First-principles data

With r2SCAN+rVV10 shifted to the HSE06 gap, we obtain for ScBr3 [R-3] a real part of the refractive index at 589 nm with the electric field perpendicular to c of 2.08 and a real part of the refractive index for E ∥ c at 589 nm of 2.03.
With r2SCAN+rVV10 shifted to the HSE06 gap, we obtain for tin selenide (SnSe2) [Ibam, #72] a refractive index along the a axis at 589 nm of 2.66, a b-axis refractive index at 589 nm of 2.58 and a real part of the refractive index for E ∥ c at 589 nm of 2.87. In experiments on SnSe2 (P-3m1), the refractive index is 3.26 (in the basal plane) and the refractive index is 2.88 (along c).
Calculations on TaC2H6TeCl5 [Cmc21] with r2SCAN+rVV10 shifted to the HSE06 gap yield a refractive index along the a axis at 589 nm of 2.13, a b-axis refractive index at 589 nm of 2.07 and a real part of the refractive index for E ∥ c at 589 nm of 2.07.
With r2SCAN+rVV10 shifted to the HSE06 gap, we obtain for Ge3NaSbTe5 [R3m, #160] a real part of the refractive index at 589 nm with the electric field perpendicular to c of 5.50 and a real part of the refractive index for E ∥ c at 589 nm of 8.23.